Calculated properties

PET-MAD-S 1.6 (machine-learned potential) predicts that Si (C2/m) ((010) in-plane biaxial strain of +3.6%, no out-of-plane cell relaxation) has a lowest Γ-point phonon frequency excluding acoustic modes (imaginary reported as negative) of 125.6 1/cm.

SevenNet-0 (machine-learned potential) gives Na5BiO5 (C2/m) a lowest Γ-point phonon frequency excluding acoustic modes (imaginary reported as negative) of 98.86 1/cm.

MACE-MPA-0 (machine-learned potential) predicts that CsCrO₂ (Fd3̄m) has a lowest Γ-point phonon frequency excluding acoustic modes (imaginary reported as negative) of -147.2 1/cm.

r²SCAN gives FeCo₃Ni₃ (I4mm) a lowest Γ-point phonon frequency excluding acoustic modes (imaginary reported as negative) of 88.64 1/cm.